Simulation summary

Formula; Case; Theory; Remark; Mean reaction energy per molecule [eV]; Reaction energy of putting back the most weakly held molecule [eV]
bare Cu(111) surface; full inhibitor layer of 2,2,6,6-tetramethyl-3,5-heptanedione (enol) (bound by Hthd → C11H19O2* + ½ H2), 1.48 nm² cell, 1.3 molecules per nm²; r2SCAN+rVV10; this method missed its lab check on layers' densities and losses; -0.92; -0.84
bare Mo(110) surface; full inhibitor layer of diethyl sulfide (bound by Et2S → C2H5S* + C2H5*), 1.54 nm² cell, 2.6 molecules per nm²; optB88-vdW//r2SCAN+rVV10; r2SCAN+rVV10 missed its lab check on layers' densities and losses; -3.12; -2.95